DFT results

| Compound | System | Functional | Shortest Cu_ads–Cu_surf distance [Å] | d(Cu_ads–Al_surf), shortest [Å] | d(N_ads–Al_surf), shortest [Å] | Largest C-C bond length inside the adsorbate [Å] | Internal Cu-N bond length of the adsorbate [Å] | max. C-N bond length (adsorbate) [Å] |
|---|---|---|---|---|---|---|---|---|
| Cu(iPr-amd) adsorbed on Al-terminated θ-CuAl2(001) | iPr-amd: N,N'-diisopropylacetamidinate | rev-vdW-DF2 | 2.33 | 2.52 | 1.97 | 1.53 | 1.91 | 1.48 |